ωB97M-V//ωB97X-D3(BJ) gives gaseous Mo(C2H4) (name: (ethylene)molybdenum) (remark: not checked against measurements; spin-contaminated) an EA (vertical) of 0.51 eV.